Computed values

PdZrAs2 (space group P4/nmm), (101) face, film 14.2 angstroms in thickness by r2SCAN -> average distance from each atom to its closest neighbor 2.609 Å, height difference between the highest and lowest nuclei in the film 13.85 Å, minimum interatomic distance 2.469 Å
ordered In0.5Ga0.5As0.5Sb0.5 (space group P222_1), (110) face, film 13.0 angstroms in thickness by r²SCAN+rVV10+SOC -> E_vac − E_CBM 4.08 eV
Mg2Ga2Al3 (space group C2/m), (110) surface, 11.2 Å film by vdW-DF3-opt1 (remark: doubtful: it includes the strain energy of another functional's geometry) -> specific surface energy 1.00 J m-2
Ba9Ga4 (space group I4/m), (001) surface, 8.4 Å film by PBEsol -> specific surface energy 0.43 J m-2